DFT results

## BaSnZn (P6$_{3}$/mmc)
r²SCAN+rVV10 results
shear modulus μ: 30 GPa
Young's modulus: 73 GPa